Computed values

According to PBEsol on HSE06+D3(BJ) geometries, interstitial H (charge +1; 5.8 Å into the amorphous HfO2 from the interface; nearest its centre are H at 0.0 Å, O at 1.0 Å and O at 2.3 Å) in a stack of amorphous HfO2 on monolayer WS2 (remark: atoms' shifts narrowly missed their lab check; one small model of the interface) has an initial-state Hf 4f BE with the defect minus that without it, for one atom 3.0 Å from the defect center of 0.16 eV, an initial-state O 1s BE with the defect minus that without it, for one atom 3.1 Å from the defect center of 0.13 eV, an initial-state contribution to the defect-induced O 1s binding-energy shift ΔE$_{B}$, averaged over 2 atoms 3.2 Å from the defect center (algebraically lower of 2 distinct shifts at that distance) of 0.11 eV, an initial-state O 1s BE shift due to the defect for the atom with the higher of 2 distinct values 3.2 Å from its center of 0.22 eV, an initial-state Hf 4f BE with the defect minus that without it, for one atom 3.2 Å from the defect center of 0.16 eV and an initial-state O 1s BE with the defect minus that without it, for one atom 3.4 Å from the defect center of 0.07 eV.
According to PBEsol on HSE06+D3(BJ) geometries, interstitial H (charge -1; 6.6 Å into the amorphous HfO2 from the interface; nearest its centre are H at 0.0 Å, Hf at 1.9 Å and Hf at 2.0 Å) in a stack of a-HfO$_{2}$ on monolayer WSe$_{2}$ (remark: atoms' shifts narrowly missed their lab check; one small model of the interface; includes a wider rearrangement of the stack) has an initial-state Hf 4f BE with the defect minus that without it, for one atom 1.9 Å from the defect center of -0.70 eV, an initial-state Hf 4f BE with the defect minus that without it, for one atom 2.0 Å from the defect center of -0.24 eV, an initial-state O 1s BE with the defect minus that without it, for one atom 2.1 Å from the defect center of -0.37 eV, an initial-state contribution to the defect-induced O 1s binding-energy shift ΔE$_{B}$, averaged over 2 atoms 2.3 Å from the defect center (algebraically lower of 2 distinct shifts at that distance) of -0.21 eV, an initial-state O 1s BE shift due to the defect for the atom with the higher of 2 distinct values 2.3 Å from its center of -0.09 eV and an initial-state contribution to the defect-induced O 1s binding-energy shift ΔE$_{B}$, averaged over 2 atoms 2.7 Å from the defect center (algebraically lower of 2 distinct shifts at that distance) of -0.07 eV.